First-principles data

the reaction Ru(EtCp)(dmpd)* → Ru(EtCp)* + dmpd* on Ru(10-15) precovered with 5.9 O per nm², 1.69 nm² cell, dmpd: 2,4-dimethylpentadienyl / rev-vdW-DF2 (remark: this method missed its lab check on clean surfaces' barriers; the layer rearranges into a higher form than its reference, and a lower one may exist; the barrier may be far too high, as the path may not begin at the reactant's lowest pose; the search may have missed a lower arrangement of the layer) / activation barrier from the adsorbed reactant: 0.81 eV
the reaction NiCp(NO)* → Ni(NO)* + (Cp)* on Ni/Si-terminated NiSi(111) precovered with 7.8 Ni per nm², 1.16 nm² cell / rev-vdW-DF2 (remark: this method missed its lab check on clean surfaces' barriers) / activation barrier from the adsorbed reactant: 0.49 eV / energy of the transition state relative to the gas-phase reactant: -2.77 eV
Ir(cod)(Cp)* → Ir(cyclo-CH₂CH₂CHCHCH₂CHCHCH)(Cp)* + H* step on Ir(100), cod: 1,5-cyclooctadiene / optB88-vdW//rev-vdW-DF2 (remark: the same calculation in rev-vdW-DF2 missed its lab check) / activation barrier from the adsorbed reactant: 0.67 eV / energy of the transition state relative to the gas-phase reactant: -1.04 eV
the reaction Si3H8* → SiH3SiHSiH3* + H* on Ru/Si-terminated CsCl-type RuSi(110) precovered with 2.1 tmm per nm², 0.97 nm² cell, tmm: trimethylenemethane / optB88-vdW//rev-vdW-DF2 (remark: the same calculation in rev-vdW-DF2 missed its lab check on clean surfaces' barriers; an adsorbate has partly split; it may split as it lands; the barrier may be far too high, as the path may not begin at the reactant's lowest pose) / activation barrier from the adsorbed reactant: 1.17 eV
elementary step CH₃O* → CH₃* + O* at the Co/Si-terminated (110) surface of CoSi₂ / optB88-vdW//rev-vdW-DF2 (remark: the same calculation in rev-vdW-DF2 missed its lab check) / activation barrier from the adsorbed reactant: 1.22 eV
reaction Al(CH₃)₂Cl* → Al(CH₃)Cl* + CH₃* on Al/Ni-terminated NiAl(110) precovered with 3.2 CH₂CHCH₂ per nm², periodic surface cell of 0.94 square nanometres / r2SCAN+rVV10//rev-vdW-DF2 (remark: the same calculation in rev-vdW-DF2 missed its lab check on clean surfaces' barriers; the barrier may be too high, as the path starts above the reactants' lowest state; the saddle has no imaginary mode on a rigid slab) / activation barrier from the adsorbed reactant: 0.69 eV / energy of the transition state relative to the gas-phase reactant: -0.71 eV / energy of the transition state less that on the clean surface, both relative to the gas: 0.31 eV
the reaction CCHCHCHCCHCHC* → CHCHCCHCHC* + CHC* on Pt(111) / optB88-vdW//rev-vdW-DF2 (remark: the same calculation in rev-vdW-DF2 missed its lab check) / activation barrier from the adsorbed reactant: 1.21 eV
HCOOH(ads) → CHOH(ads) + O(ads) on Mo(321) at an I precoverage of 5.4 nm⁻², periodic surface cell of 1.11 square nanometres / RPBE//rev-vdW-DF2 (remark: the layer rearranges into a higher form than its reference, and a lower one may exist; the reactant is unbound in this method, so this means little) / activation barrier from the adsorbed reactant: 0.25 eV
elementary step HfBr₂* → HfBr* + Br* at the Hf/N-terminated (100) surface of HfN / optB88-vdW//rev-vdW-DF2 (remark: the same calculation in rev-vdW-DF2 missed its lab check) / activation barrier from the adsorbed reactant: 1.06 eV
reaction SiH2I2* → SiHI2* + H* on Si-terminated MnP-type RhSi(011) (axes b < a < c) precovered with 4.4 CH2CHCH2 per nm², periodic surface cell of 1.58 square nanometres / r2SCAN+rVV10//rev-vdW-DF2 (remark: the same calculation in rev-vdW-DF2 missed its lab check on clean surfaces' barriers; the barrier may be too low, as DFT didn't follow the whole path) / activation barrier from the adsorbed reactant: 1.21 eV / energy of the transition state relative to the gas-phase reactant: 0.70 eV
the reaction Rh(acac)(CO)2* → Rh(acac)(CO)* + CO* on Rh(111) precovered with 15.9 Zn per nm², 1.57 nm² cell, acac: acetylacetonate / optB88-vdW//rev-vdW-DF2 (remark: the same calculation in rev-vdW-DF2 missed its lab check on clean surfaces' barriers) / activation barrier from the adsorbed reactant: 0.79 eV / energy of the transition state relative to the gas-phase reactant: -0.28 eV
surface reaction AlH(CH₃)₂I* → Al(CH₃)₂I* + H* over η2-CuAl(001) (Al/Cu termination, b < c < a setting) / optB88-vdW//rev-vdW-DF2 (remark: the same calculation in rev-vdW-DF2 missed its lab check; the barrier may be too low, as DFT didn't follow the whole path) / activation barrier from the adsorbed reactant: 0.98 eV
the reaction SiCl2* → SiCl* + Cl* on Si-terminated Mo3Si(110) precovered with 14.8 Si per nm², 1.35 nm² cell / optB88-vdW//rev-vdW-DF2 (remark: the same calculation in rev-vdW-DF2 missed its lab check on clean surfaces' barriers; an adsorbed state may be short-lived; the layer has a lower arrangement that the search missed) / activation barrier from the adsorbed reactant: 0.52 eV
the reaction Ti(N(CH3)2)2Cl2* → Ti(CH3NCH2)(N(CH3)2)Cl2* + H* on Si-terminated C49-TiSi2(021) (axes a < c < b) / optB88-vdW//rev-vdW-DF2 (remark: the same calculation in rev-vdW-DF2 missed its lab check; the barrier may be too low, as DFT didn't follow the whole path) / activation barrier from the adsorbed reactant: 0.82 eV / energy of the transition state relative to the gas-phase reactant: -0.84 eV
reaction Al(acac)* → Al* + acac* on Al/Cu-terminated θ-CuAl2(101), acac: acetylacetonate / r2SCAN+rVV10//rev-vdW-DF2 (remark: the same calculation in rev-vdW-DF2 missed its lab check; DFT didn't follow the whole path) / activation barrier from the adsorbed reactant: 0.98 eV
*Al(CH₂CHCH₂)Cl₂ → *Al(CH₂CHCH₂)Cl + *Cl on Ni₂Al₃(101̄1) (Al-terminated) / rev-vdW-DF2 (remark: this method missed its lab check) / activation barrier from the adsorbed reactant: 0.07 eV / energy of the transition state relative to the gas-phase reactant: -2.73 eV
surface reaction AlH* ⟶ Al* + H* on the Al/Ru-terminated RuAl(110) slab / RPBE//rev-vdW-DF2 / activation barrier from the adsorbed reactant: 0.02 eV
SiH₄* dissociation to SiH₃* + H* on the (112) face of Si-terminated tetragonal MoSi₂ carrying 2.4 (CH₃)₃CN per nm², periodic surface cell of 1.65 square nanometres / RPBE//rev-vdW-DF2 (remark: the reactant is unbound in this method, so this means little) / activation barrier from the adsorbed reactant: 1.45 eV
the reaction AlH3(N(CH3)3)* → AlH2(N(CH3)3)* + H* on Al/Ir-terminated IrAl(110) precovered with 2.9 PF3 per nm², 1.02 nm² cell / rev-vdW-DF2 (remark: this method missed its lab check on clean surfaces' barriers; a bond is so stretched that an adsorbate may be little more than its pieces; it may split as it lands) / activation barrier from the adsorbed reactant: 0.19 eV
reaction Sc(CH3NCH2)* → Sc* + CH3NCH2* on Sc/Si-terminated ScSi(010) (axes c < a < b) / RPBE//rev-vdW-DF2 / activation barrier from the adsorbed reactant: 1.75 eV
the reaction SiF2I* → SiF2* + I* on Si-terminated HfSi(210) (axes b < c < a) / r2SCAN+rVV10//rev-vdW-DF2 (remark: the same calculation in rev-vdW-DF2 missed its lab check) / activation barrier from the adsorbed reactant: 0.11 eV
reaction Mo((CH3)3CN)2(NH3)* → Mo((CH3)3CNH)((CH3)3CN)(NH2)* on Mo/N-terminated β-Mo2N(001) / rev-vdW-DF2 (remark: this method missed its lab check; the program warned about an electronic state) / activation barrier from the adsorbed reactant: 0.95 eV
reaction TiCpCl3* → Ti(cyclo[CCHCHCHCH])Cl3* + H* on Al-terminated Al3Ti(110) precovered with 17.1 H per nm², periodic surface cell of 1.4 square nanometres / r2SCAN+rVV10//rev-vdW-DF2 (remark: the same calculation in rev-vdW-DF2 missed its lab check on clean surfaces' barriers; the layer rearranges into a higher form than its reference, and a lower one may exist; the surface itself rearranges; the search may have missed a lower arrangement of the layer) / activation barrier from the adsorbed reactant: 1.45 eV
reaction AlH3(N(CH3)3)* → AlH3* + N(CH3)3* on Al-terminated γ-TiAl(110) precovered with 8.8 Cl per nm², periodic surface cell of 1.37 square nanometres / optB88-vdW//rev-vdW-DF2 (remark: the same calculation in rev-vdW-DF2 missed its lab check on clean surfaces' barriers; the surface itself rearranges; the layer rearranges into a lower form than its reference; an adsorbed state may be short-lived; it may split as it lands; the layer has a lower arrangement that the search missed; counts from the reactant's rearranged layer; the search may have missed a lower arrangement of the layer; may include a further rebuilding of the surface; the layer is metastable; only an estimate, as no saddle converged) / activation barrier from the adsorbed reactant: 1.18 eV
surface reaction SiH₃SiH₂_ads → SiH₃_ads + SiH₂_ads on Mo₅Si₃(110), Si termination / optB88-vdW//rev-vdW-DF2 (remark: the same calculation in rev-vdW-DF2 missed its lab check) / activation barrier from the adsorbed reactant: 0.44 eV
AlH(Me-amd)* decomposition to AlH* and Me-amd* on Co(0001), Me-amd: N,N'-dimethylacetamidinate / optB88-vdW//rev-vdW-DF2 (remark: the same calculation in rev-vdW-DF2 missed its lab check) / activation barrier from the adsorbed reactant: 1.04 eV